Simulation summary

We ran r²SCAN on CaLa2N2 (space group Immm) and found that its density of states at the Fermi level is 0.36 per eV per atom.
We ran r²SCAN+rVV10 shifted to the HSE06 gap on C30H26CuN4O4 (space group P-1, triclinic) and found that its energy at which direct absorption first reaches 1 per micrometre is 4.24 eV, its calculated absorption threshold measured from the band-gap energy is 0.48 eV, its energy at which direct absorption first reaches 10 per micrometre is 5.39 eV, its α_dir(589 nm) is 0.00 per μm and its theoretical maximum power conversion efficiency of a 0.5 μm thick solar cell from direct absorption is 0.0 %.
When Mg3Au2Ga (space group P4/mmm, tetragonal) is calculated with r²SCAN, the unscreened Drude plasma energy is 8.31 eV, the lowest principal unscreened plasma frequency is 8.00 eV, the energy of the lowest plasmon mode is 10.26 eV, the −Re(ε)/Im(ε) at a wavelength of 633 nm is 3.2, the solar absorptance of an opaque sample is 12 % and the visible light transmission (VLT) through a 10 nm film is 26 %.
When Ba4SrIn (space group P4/mmm, tetragonal) is calculated with r²SCAN, the shortest Ba–In distance is 3.64 Å, the nearest-neighbour Ba–Ba distance is 4.13 Å and the nearest-neighbour Sr–Sr distance is 4.25 Å.